DFT results

r²SCAN molecular dynamics gives the recoil ejection of SiBr from the surface of HBr/Si(100) at a coverage of 1.7 HBr per nm² (starting from the clean p(2×2) buckled-dimer surface) (COM kick to SiBr along the outward normal, E_recoil = 18.89 eV, 3 Si-Si bonds to slab, group's Si at depth 2.08 Å from topmost atom, A_cell = 1.18 nm², T = 0 K, one run) a kinetic energy of SiBr along the surface normal at t = 9.06 fs of 17.93 eV, a kinetic energy of SiBr along the surface normal at t = 18.48 fs of 15.82 eV, a kinetic energy of SiBr along the surface normal at t = 28.14 fs of 13.68 eV, a kinetic energy of SiBr along the surface normal at t = 38.13 fs of 12.37 eV, a kinetic energy of SiBr along the surface normal at t = 50.23 fs of 11.37 eV and a kinetic energy of SiBr along the surface normal at t = 61.07 fs of 10.50 eV.